Simulation summary

| Crystal | Space group | System | Theory | Remark | Result |
|---|---|---|---|---|---|
| LaAsS | Pnma | - | r²SCAN+D4 | - | calculated density 5.73 g/cc; signed distance to the hull of all other phases (positive above) -97 meV per atom; DOS at E_F 0.00 per eV per atom |
| Al2WO6 | P-31m | - | r2SCAN meta-GGA | - | high-frequency dielectric constant ε_∞ (r2SCAN) 4.84 |
| Ta7Re4B4 | Immm | - | r2SCAN meta-GGA | - | ΔE_f -0.70 eV/atom |
| La2LuTh4N7 | P1 | (21-1) surface | r2SCAN meta-GGA | - | surface formation energy 1.09 J/m² |
| ZnSiO3 | P2_1 | - | r2SCAN meta-GGA | - | piezoelectric d coefficient for hydrostatic loading 1.6 pC/N; minimum principal piezoelectric strain coefficient for a field along the polar axis -4.9 pC/N; highest piezoelectric charge constant in shear 11.2 pC/N; max. thickness-shear k² 7.8 %; thin-film sensor figure of merit (FOM) under substrate clamping 10.1 GV/m |
| AgCu2PSe4 | Pmn2_1 | (120) slab | r2SCAN meta-GGA | - | surface formation energy 0.17 J/m² |
| MnAlB4 | P6/mmm | - | r2SCAN meta-GGA | - | largest site-resolved magnetic moment 3.39 Bohr magnetons; saturation magnetic polarisation J_s 0.00 T; magnitude of the spin polarization at the Fermi level 0.00 %; energy gain of the FM state over the most stable alternative spin configuration -43 meV per magnetic atom |
| LaN | R3m | - | HSE06 hybrid DFT | - | hole Fermi surface complexity factor (HSE06) 3.5; smallest eigenvalue of the HSE06 hole effective mass tensor 0.71 mₑ; largest principal hole effective mass (HSE06) 0.75 mₑ; HSE06 minimum direct VB1–VB2 splitting near the VBM 0.14 eV; assured valence-band Fermi surface complexity factor N_v*K* from HSE06 3.5; assured HSE06 hole DOS effective mass 1.67 mₑ |
| Bi2BeO4 | Fddd | - | B3LYP | - | ΔE_f -1.59 eV/atom |
| LiBiSe2 | R-3m | temperature: 300, bands: hse06, carriers: holes, doping: 19 | AMSET without the carriers' screening of phonons (r²SCAN's bands fitted to HSE06's, with spin-orbit coupling) | - | p-type carrier mobility at room temperature computed with AMSET 18 cm² V⁻¹ s⁻¹; μ_h (AMSET, 300 K, second-best axis) 12 cm² V⁻¹ s⁻¹; POP share of the total hole scattering rate at room temperature (pure crystal) 98 %; 1/τ_POP (holes, pure crystal, 300 K) 127.3 per ps; AMSET-calculated mobility at room temperature for a hole concentration of 10¹⁹ cm⁻³ 16 cm² V⁻¹ s⁻¹; p-type conductivity at p = 10¹⁹ cm⁻³ and 300 K (AMSET) 26 S/cm |
| Ti2CH2 | P3m1 | - | optB86b-vdW | - | calculated density 4.49 g/cc; signed distance to the hull of all other phases (positive above) 146 meV per atom; DOS at E_F 0.20 per eV per atom |
| Rb4Hf4Ge3O16 | R3m | - | r²SCANh, of the electrons alone, at long wavelengths | - | Δn 0.008; real part of the refractive index 1.559 |
| WRe3C2 | P3m1 | - | r2SCAN meta-GGA | - | magnetic moment per atom 0.00 μB/atom |
| Sb4O5Cl2 | P2_1/c | - | HSE06 hybrid DFT | - | calculated E_g (direct) 3.94 eV |
| rock-salt ZrC | Fm-3m | - | r2SCAN meta-GGA | - | ρ(300 K) for 8 nm × 8 nm wire from r2SCAN 46.4 μΩ cm |
| Al2CO | I-42d | (110) slab | r²SCAN+rVV10 | - | ionization potential (IP) 5.14 eV |
| Ni3In2Sn | P6/mmm | - | r2SCAN meta-GGA | - | magnetic moment per atom 0.00 μB/atom |
| GdMnNi3Cu | R3m | - | r2SCAN meta-GGA | - | calculated density 8.94 g/cc; signed distance to the hull of all other phases (positive above) 39 meV per atom; energy of cohesion 4.44 eV/atom; DOS at E_F 0.44 per eV per atom |
| Na4Li2GeSbS2 | I4/mmm | - | r2SCAN meta-GGA | - | polarization-dependent reflectance difference (633 nm) 59 points |
| AgMg2AlTe4 | I-42m | carriers: holes | PBEsol, with HSE06's band energies | - | relative contribution of acoustic modes to the resistivity of holes, to the nearest 5% 5 %; hole DOS effective mass from the HSE06 band structure 0.79 mₑ |
| Ca3YO4 | Pm-3m | - | r2SCAN meta-GGA | - | modulus of rigidity 88 GPa; elastic modulus (E) 216 GPa |
| PdSe2 | Pnnm | - | r2SCAN meta-GGA | - | magnetic moment per atom 0.00 μB/atom |
| Sn4S5 | I4/m | (301) slab | r²SCAN+rVV10 | - | E_vac − E_F 4.64 eV |
| Zn3Mn3GeReN8 | R3m | double counting: fixed, bands: r2scan, kelvin: 600, wavelength: 5000 | r²SCAN+DMFT at 600 K with no U on the anions and a fixed double counting, paramagnetic, from the conductivity under 0.5 eV | - | plasma energy ħω_p from σ_1(ω) below 0.5 eV in dynamical mean-field theory 1.38 eV |
| CaMgMn2O4 | Pmn21 | - | r2SCAN meta-GGA | without LO-TO splitting | ω_max(Γ) 562 cm⁻¹ |
| PtHg | P4/mmm | (210) slab | DFT (PBEsol) | - | surface formation energy 1.09 J/m² |
| MgPo | P6_3/mmc | - | r²SCAN+rVV10 | - | B_0 45 GPa |
| BaPbMnTiO6 | R3m | - | r²SCAN+U | - | modulus of rigidity 76 GPa; elastic modulus (E) 185 GPa |
| InMoO3 | R-3 | - | r²SCAN+U | - | B_0 189 GPa |
| BeAlRhSe4 | Imma | - | r2SCAN meta-GGA | - | magnetic moment per atom 0.00 μB/atom |
| Rh2S | Fm-3m | - | G0W0 from r²SCAN | - | G0W0 quasiparticle lifetime of electrons 2 eV above the Fermi level 5.6 fs; mean free path for inelastic scattering of 2 eV electrons at the G0W0 level 3.2 nm; mean free path for inelastic scattering of 5 eV electrons at the G0W0 level 1.6 nm; G0W0 quasiparticle lifetime of holes 2 eV below the Fermi level 6.1 fs; G0W0 hole inelastic mean free path at 2 eV 2.5 nm |
| LaRhSi | P2_13 | spin-orbit: if heavy | linear response in r²SCAN | - | electron-phonon coupling constant λ 0.32 |